Simulation summary

1. TlAlF₄ (C2/c): PET-MAD-S 1.6 (machine-learned potential) energy relative to the I4/mcm structure -3.79 meV/atom
2. SrHfO₃ (Imma): SevenNet-l3i5 (machine-learned potential) energy relative to the I4/mcm structure -4.38 meV/atom
3. LaAlO3 (Imma): DFT-LDA (remark: doubtful: it includes the strain energy of another functional's geometry) energy relative to the I4/mcm structure 0.15 meV/atom
4. SrRuO3 (Cmcm): MACE-MPA-0 (machine-learned potential) energy relative to the I4/mcm structure 27.16 meV/atom
5. YAH (YAlO₃): SevenNet-0 (machine-learned potential) energy relative to the I4/mcm structure 39.62 meV/atom
6. rock-salt InSe (Fm3̄m): revTPSS (remark: doubtful: it includes the strain energy of another functional's geometry) energy relative to the I4/mcm structure 23.93 meV/atom
7. MnSi₂ (Fm3̄m): SevenNet-l3i5 (machine-learned potential) energy relative to the I4/mcm structure 85.52 meV/atom
8. CsPbBr₃ (Amm2): GGA-PBEsol (remark: doubtful: it includes the strain energy of another functional's geometry) energy relative to the I4/mcm structure 1.28 meV/atom